crystal, symmetry, method, electron effective mass m* [m_e]
Fe(OH)Br, C2/m, r2SCAN+U+rVV10, 7.70
monoclinic rubidium praseodymium samarium selenide Rb3Pr2SmSe6, "C2/m, no. 12", r2SCAN+rVV10, 0.53
tetragonal ordered Mg0.2Cd0.8O, "I4/m, no. 87", r2SCAN, 0.19
monoclinic MgTeO4, "P21/c, no. 14", r2SCAN, 0.46
KCo(HCO2)3, C2/c, r2SCAN+U, 11.00
rhombohedral magnesium rhodium iridium oxide MgRh2IrO6, "R3, no. 146", r2SCAN, 35.00
Ba5P4, Pnma, r2SCAN+rVV10, 2.90
Mg(AsF6)2, P-1, r2SCAN+rVV10, 0.94
monoclinic SrLaNiRuO6, "Pc, no. 7", r2SCAN+U, 5.50
BiCrBr6, C2, r2SCAN+U+rVV10, 2.30
trigonal francium copper sulfide FrCu3S2, "P-3m1, no. 164", r2SCAN+rVV10, 0.45
rhombohedral potassium lithium gallium fluoride K2LiGa3F12, "R-3m, no. 166", r2SCAN, 0.59
monoclinic rubidium copper protactinium telluride Rb2Cu2PaTe4, "C2/m, no. 12", r2SCAN+rVV10, 1.20
rhombohedral yttrium rhodium fluoride YRhF6, "R-3, no. 148", r2SCAN, 2.30
Rb2Th(AsO4)2, P21/c, r2SCAN, 0.56
orthorhombic palladium scandium neptunium oxide PdSc2NpO8, "Cmmm, no. 65", r2SCAN, 1.40